compound & symmetry & case & theory & remark & result \\
\hline
WCrO6 & Cmm2 & - & PET-OMat-S (machine-learned potential) & - & frequency of the highest optical mode at Γ in the computed cell 953.5 cm-1 \\
simple cubic Sn & - & - & DFT-PBE & - & frequency of the highest optical mode at Γ in the computed cell 104.3 cm-1 \\
fcc Pd & - & - & MEAM (force field) & - & frequency of the highest optical mode at Γ in the computed cell 202.1 cm-1 \\
rhombohedral GaF$_3$ & R$\bar{3}$c, no. 167 & - & DFT-PBEsol & - & frequency of the highest optical mode at Γ in the computed cell 672.4 cm-1 \\
cubic ordered Mg$_{0.5}$Hg$_{0.5}$Te & Fd$\bar{3}$m, no. 227 & - & PET-MAD-S 1.6 (machine-learned potential) & - & frequency of the highest optical mode at Γ in the computed cell 208.5 cm-1; ΔE relative to the P4/mmm configuration 42.89 meV per atom \\
ThSn2O6 & P-31m & - & DFT-r2SCAN & - & frequency of the highest optical mode at Γ in the computed cell 682.0 cm-1 \\
tetragonal Fe & I4/mmm, no. 139 & under biaxial strain of +0.8% in the (001) plane & MACE-MPA-0 (machine-learned potential) & - & frequency of the highest optical mode at Γ in the computed cell 119.2 cm-1 \\
orthorhombic Ag$_3$NbSe$_4$ & Ima2, no. 46 & - & PET-OMAD-S (machine-learned potential) & - & frequency of the highest optical mode at Γ in the computed cell 301.3 cm-1; ΔE relative to the P$\bar{4}$3m configuration 189.5 meV per atom \\
monoclinic FePdOSe & Pm, no. 6 & - & PET-OMat-S (machine-learned potential) & doubtful & frequency of the highest optical mode at Γ in the computed cell 462.5 cm-1 \\
orthorhombic NaLaZr$_2$O$_6$ & Pmma, no. 51 & Pmma atomic arrangement with 67% mixed pairs & SevenNet-0+D3(BJ) (machine-learned potential) & - & frequency of the highest optical mode at Γ in the computed cell 772.1 cm-1; ΔE relative to the Imm2 configuration -5.338 meV per atom \\
orthorhombic LaGdCuO$_4$ & Cmmm, no. 65 & - & SevenNet-l3i5 (machine-learned potential) & - & frequency of the highest optical mode at Γ in the computed cell 559.0 cm-1; ΔE relative to the I4mm configuration 3.409 meV per atom \\
orthorhombic HgSi$_4$ & Ccce, no. 68 & at the lattice parameters of CuSi$_4$ & PET-OMAD-S (machine-learned potential) & - & frequency of the highest optical mode at Γ in the computed cell 510.0 cm-1 \\
tetragonal Sr$_2$ZrTiO$_6$ & P4/mbm, no. 127 & - & MACE-MPA-0 (machine-learned potential) & - & frequency of the highest optical mode at Γ in the computed cell 794.8 cm-1; ΔE relative to the I4/m configuration -0.475 meV per atom \\
InAuO & Cmme & - & SevenNet-l3i5 (machine-learned potential) & - & frequency of the highest optical mode at Γ in the computed cell 528.3 cm-1 \\
tetragonal SeO$_2$ & P4$_1$2$_1$2, no. 92 & - & SevenNet-l3i5 (machine-learned potential) & - & frequency of the highest optical mode at Γ in the computed cell 885.7 cm-1 \\
Sr2GaSbO6 & P4/mbm & - & MACE-MPA-0 (machine-learned potential) & - & frequency of the highest optical mode at Γ in the computed cell 759.7 cm-1; ΔE relative to the I4/m configuration 21.15 meV per atom \\
orthorhombic Ge$_2$N$_2$O & Cmc2$_1$, no. 36 & - & DFT-PBE & - & frequency of the highest optical mode at Γ in the computed cell 856.2 cm-1 \\
rhombohedral Sb & - & - & DFT-PBEsol & - & frequency of the highest optical mode at Γ in the computed cell 140.9 cm-1 \\
tetragonal GeO & P4/nmm, no. 129 & - & rVV10 & - & frequency of the highest optical mode at Γ in the computed cell 446.5 cm-1 \\
CdO & - & sheet, +1.2% biaxial strain in its plane & SevenNet-l3i5 (machine-learned potential) & doubtful: the cell's symmetry or starting geometry may have kept it from a lower structure & frequency of the highest optical mode at Γ in the computed cell 451.4 cm-1; energy relative to the unstrained structure 7.109 meV per atom; average in-plane stress (tensile positive) -0.285 N/m \\
rhombohedral KTaO$_3$ & R3m, no. 160 & - & DFT-PBE & - & frequency of the highest optical mode at Γ in the computed cell 886.0 cm-1 \\
Sr2ZrHfO6 & P4/mcc & - & MACE-MPA-0+D3(BJ) (machine-learned potential) & - & frequency of the highest optical mode at Γ in the computed cell 796.6 cm-1; ΔE relative to the I4/m configuration 0.380 meV per atom \\
tetragonal MgO & P4/mmm, no. 123 & - & rVV10 & - & frequency of the highest optical mode at Γ in the computed cell 636.0 cm-1 \\
orthorhombic ordered W$_{0.5}$Mo$_{0.5}$O$_3$ & Cmcm, no. 63 & Cmcm atomic arrangement with 100% mixed pairs & PET-OMat-S (machine-learned potential) & - & frequency of the highest optical mode at Γ in the computed cell 989.1 cm-1 \\
AgCrO2 & C2/m & - & SevenNet-0 (machine-learned potential) & - & frequency of the highest optical mode at Γ in the computed cell 562.0 cm-1 \\
rhombohedral In & R$\bar{3}$m, no. 166 & - & PET-OMat-S (machine-learned potential) & doubtful & frequency of the highest optical mode at Γ in the computed cell 100.3 cm-1 \\
Sr2ScNbO6 & I4/mmm & - & SevenNet-l3i5+D3(BJ) (machine-learned potential) & - & frequency of the highest optical mode at Γ in the computed cell 830.2 cm-1; ΔE relative to the Amm2 configuration -33.35 meV per atom \\
orthorhombic TaSbO$_5$ & Pmmm, no. 47 & - & MACE-MPA-0 (machine-learned potential) & - & frequency of the highest optical mode at Γ in the computed cell 888.6 cm-1; ΔE relative to the Pmma configuration 31.46 meV per atom \\
monoclinic ordered In$_{0.5}$Ga$_{0.5}$Sb & Cm, no. 8 & Cm atomic arrangement with 54% mixed pairs & DFT (LDA) & - & frequency of the highest optical mode at Γ in the computed cell 217.4 cm-1 \\
tetragonal La$_2$ScAlO$_6$ & P4/mbm, no. 127 & - & SevenNet-0 (machine-learned potential) & - & frequency of the highest optical mode at Γ in the computed cell 724.7 cm-1; ΔE relative to the I4/m configuration 5.412 meV per atom \\
tetragonal Mo & I4/mmm, no. 139 & - & DFT-PBE & doubtful & frequency of the highest optical mode at Γ in the computed cell 271.9 cm-1 \\
cubic AgCl & Pm$\bar{3}$m, no. 221 & - & DFT-PBE & - & frequency of the highest optical mode at Γ in the computed cell 43.30 cm-1; total energy with respect to the NaCl-type structure 139.6 meV per atom \\